Computed values

transition-state theory on HSE06-D3(BJ)//r2SCAN+rVV10 gives the reaction O-H* + Hf(MeCp)2Me(OMe) → O-Hf(MeCp)2Me* + MeOH (Hf(MeCp)2Me(OMe) = methoxo(methyl)bis(methylcyclopentadienyl)hafnium) at a full inhibitor layer of (dimethylamino)trimethylsilane (bound by SiMe3(NMe2) + H* → SiC3H9* + C2H7N; 2.8 per nm²), less one molecule per cell, on amorphous SiO$_{2}$ with 4.1 OH per 100 Å² of surface (surface cell area 1.45 nm², p = 10 Pa) (remark: not checked against measurements; an unconfirmed saddle; one patch of a glass that a learned potential made; the slab has a lower form; with estimated vibrations) an Arrhenius activation energy of the reaction from the adsorbed state at 250 °C of 0.74 eV, a decadic logarithm of the rate coefficient in s⁻¹ for reaction out of the adsorbed state at 250 °C of 3.6, a log10 k$_{r}$ (reverse reaction, k$_{r}$ in s⁻¹) at 250 °C of 12.0 and a log10 of the reaction probability at 250 °C of -6.3.